rhombohedral Bi2Sb2S3Te3 in R3m, +2% biaxial strain parallel to (001) / PBE+D3(BJ) / lattice parameter a 4.218 Å / length of lattice vector c 55.81 Å / density ρ 6.606 g/cm3 / average nearest-neighbour interatomic distance 2.930 Å / shortest Bi–neighbor distance in the first coordination shell 2.785 Å / maximum first-shell bond length around bismuth 3.043 Å
trigonal Ba3Sr2V4O15 in P-3m1 / PBE+U / lattice parameter a 5.597 Å / length of lattice vector c 11.58 Å
CsInHf2O6 in P4/mmm, at 3 GPa / GGA-PBE / lattice parameter a 4.146 Å / length of lattice vector c 8.143 Å / density ρ 8.314 g/cm3 / average nearest-neighbour interatomic distance 2.200 Å / shortest O–neighbor distance in the first coordination shell 1.976 Å / maximum first-shell bond length around oxygen 2.095 Å
orthorhombic WMo3Te8 in Imm2, -1.5% [100] uniaxial strain / rev-vdW-DF2 / lattice parameter a 3.482 Å / unit-cell edge length b 28.22 Å / length of lattice vector c 6.142 Å / density ρ 8.212 g/cm3 / average nearest-neighbour interatomic distance 2.725 Å / shortest Mo–neighbor distance in the first coordination shell 2.724 Å
Sn3Ge2Si in Imm2 / GGA-PBEsol / lattice parameter a 4.290 Å / unit-cell edge length b 12.78 Å / length of lattice vector c 6.081 Å / density ρ 5.273 g/cm3 / average nearest-neighbour interatomic distance 2.519 Å
K4NiAu6Pb2 in R-3m / GGA-PBE / lattice parameter a 7.018 Å / length of lattice vector c 28.52 Å
Y2AuCuSb4 in P-4m2, +1% biaxial strain in the (001) plane / GGA-PBEsol / lattice parameter a 4.338 Å / length of lattice vector c 9.703 Å / density ρ 8.417 g/cm3 / average nearest-neighbour interatomic distance 2.935 Å / shortest Cu–neighbor distance in the first coordination shell 2.760 Å / maximum first-shell bond length around copper 3.266 Å
hexagonal Au3Sn in P-6m2, at 10 GPa / LDA / lattice parameter a 2.938 Å / length of lattice vector c 9.298 Å / density ρ 16.95 g/cm3 / average nearest-neighbour interatomic distance 2.851 Å / shortest Sn–neighbor distance in the first coordination shell 2.931 Å / maximum first-shell bond length around tin 2.938 Å
rhombohedral BAlNP in R3m, -1% biaxial strain parallel to (0001) / GGA-PBEsol / lattice parameter a 3.127 Å / length of lattice vector c 15.94 Å / density ρ 3.055 g/cm3 / average nearest-neighbour interatomic distance 1.758 Å / shortest N–neighbor distance in the first coordination shell 1.589 Å / maximum first-shell bond length around nitrogen 1.589 Å
monoclinic W3Ag in P2/m, -2% [010] uniaxial strain / GGA-PBE / lattice parameter a 2.709 Å / unit-cell edge length b 4.461 Å / length of lattice vector c 5.577 Å / density ρ 16.66 g/cm3 / average nearest-neighbour interatomic distance 2.709 Å / shortest Ag–neighbor distance in the first coordination shell 2.709 Å
rhombohedral MgZn2O3 in R3, +2.4% biaxial strain parallel to (0001) / GGA-PBEsol / lattice parameter a 5.768 Å / length of lattice vector c 15.08 Å / density ρ 4.656 g/cm3 / average nearest-neighbour interatomic distance 1.988 Å / shortest Mg–neighbor distance in the first coordination shell 1.985 Å / maximum first-shell bond length around magnesium 2.003 Å
orthorhombic CsAuAgCl3 in Ama2 / GGA-PBE / lattice parameter a 6.224 Å / unit-cell edge length b 14.36 Å / length of lattice vector c 9.387 Å / density ρ 4.309 g/cm3 / average nearest-neighbour interatomic distance 2.662 Å / shortest Au–neighbor distance in the first coordination shell 2.332 Å
rhombohedral AuAlI4 in R-3m / PBE+D3(BJ) / lattice parameter a 4.093 Å / length of lattice vector c 38.49 Å / density ρ 6.527 g/cm3 / average nearest-neighbour interatomic distance 2.901 Å / shortest Al–neighbor distance in the first coordination shell 2.888 Å / maximum first-shell bond length around aluminum 2.888 Å
Sn2Si3Ge5 in Imm2, -2% biaxial strain in the (001) plane / GGA-PBE / lattice parameter a 4.042 Å / unit-cell edge length b 20.27 Å / length of lattice vector c 5.910 Å / density ρ 4.697 g/cm3 / average nearest-neighbour interatomic distance 2.448 Å / shortest Ge–neighbor distance in the first coordination shell 2.392 Å
rhombohedral InAlPSb in R3m, +1% biaxial strain parallel to (0001) / r²SCAN / lattice parameter a 4.319 Å / length of lattice vector c 20.72 Å / density ρ 4.383 g/cm3 / average nearest-neighbour interatomic distance 2.499 Å / shortest P–neighbor distance in the first coordination shell 2.360 Å / maximum first-shell bond length around phosphorus 2.619 Å
monoclinic Sc5InN6 in C2/m / GGA-PBEsol / lattice parameter a 13.89 Å / unit-cell edge length b 3.186 Å / length of lattice vector c 6.342 Å / density ρ 5.150 g/cm3 / average nearest-neighbour interatomic distance 2.214 Å / lattice angle β of the conventional cell 103.2 °